Calculated properties

HSE06 (partly with r²SCAN force constants) + T-matrix and Boltzmann transport predicts that W_C in 3C-SiC in No. 216 (q = +4, W displaced from the lattice site on relaxation, similar to a vacancy–interstitial complex, without phonon–carrier scattering) (remark: the same calculation in r2SCAN missed its lab check on dopants that give free carriers; the defect's scattering is probably a little low; may not be converged in the phonon mesh) has a threshold defect concentration (lowering the lattice thermal conductivity at 300 K by 10%) of 8.5e+17 cm⁻³ and a threshold defect concentration (lowering the lattice thermal conductivity at 300 K by 50%) of 1.3e+19 cm⁻³.